compound & case & functional & remark & result \\
\hline
silicon vacancy (V_Si) in the vicinity of the Si(001)-Si$_{3}$N$_{4}$ interface & 3.8 Å into the Si from interface 1 & HISS & one site in one model; the defect moves or rebonds away from this site; includes a wider rearrangement of the stack; the same calculation in HSE06 missed its lab check & transition level above valence band of Si (+2/0) 0.25 eV \\
silicon vacancy (V_Si) in the vicinity of the Si(001)-Si$_{4}$O$_{5}$N$_{2}$ interface & 1.8 Å into the Si from interface 2, at a site bonded to 4 Si & HISS & one site in one model; a metastable level in HSE06; includes a wider rearrangement of the stack; not converged with the cell's size; the same calculation in HSE06 missed its lab check & transition level above valence band of Si (+2/+1) 0.05 eV; transition level above valence band of Si (+1/0) 0.07 eV \\
a Si dangling bond (backed by three Si) near the interface of nitrided SiO2 on Si(001) & 1.4 Å into the Si from interface 1 & TASK & one site in one model; the same calculation in HSE06 failed its lab check & transition level above valence band of Si (0/-1) 0.53 eV \\
a Si dangling bond (backed by three Si) near the interface of HfO2/nitrided SiO2 on Si(001) & 1.1 Å into the Si from interface 1, the upper (001) face of Si against SiO2 & TASK & one site in one model; the same calculation in HSE06 failed its lab check & transition level above valence band of Si (+1/0) 0.13 eV; transition level above valence band of Si (0/-1) 0.42 eV \\
O vacancy near an interface of the Hf$_{0.5}$Zr$_{0.5}$O$_{2}$/SiO$_{2}$/Si(001) stack & 0.1 Å into the amorphous SiO2 from interface 3, the second interface of SiO2 with Hf0.5Zr0.5O2, at a site bonded to 2 Hf + 1 Zr & DFT (r2SCAN) & one site in one model; the same calculation in HSE06 missed its lab check & transition level above valence band of Si (+1/0) 0.14 eV \\
vacant O site near the junction of HfO$_{2}$ with the (001) surface of Si & 2.6 Å into the amorphous HfO2 from interface 2, the lower (001) face of Si against HfO2, at a site bonded to 3 Hf & HISS & one site in one model; one charge is only metastable; the glass itself may hold the carrier; the same calculation in HSE06 missed its lab check & transition level above valence band of Si (+1/0) 1.86 eV \\
a Si dangling bond (backed by three Si) near the interface of Al2O3 on Si(001) & 0.9 Å into the Si from interface 1, the upper (001) face of Si against Al2O3 & DFT (r2SCAN) & one site in one model; one charge is only metastable; the same calculation in HSE06 failed its lab check & transition level above valence band of Si (+1/0) -0.20 eV \\